* Gd2 Pd3 Pt1 Sn2 [P3m1, No. 156]: r2SCAN cell volume per atom 20 A^3/atom